Computed values

crystal, system, theory, remark, result
amorphous InGaZnO4 (cooled at 3 K/ps), "Ga atom (bonded to 5 O; 2.13 Å from the defect) at an O vacancy (charge +2; the missing O was bonded to 3 Ga; nearest metals Ga at 1.6 Å, Ga at 2.1 Å, Ga at 2.7 Å, Ga at 2.7 Å and In at 3.2 Å)", HSE06 on r2SCAN geometries, such values missed their lab check; a learned potential made the glass; includes a lasting rearrangement of the glass, gallium-71 quadrupolar coupling C_Q -24.4 MHz
Si (silicon), "Au(Si)-Na(i) complex, global-minimum configuration found for each charge state", HSE06, the spin is unsure, (+/0) charge transition level above the VBM 0.29 eV; pressure derivative of the (+1/0) level position above the valence-band maximum -6 meV/GPa; pressure coefficient of EC − ε(+1/0) -12 meV/GPa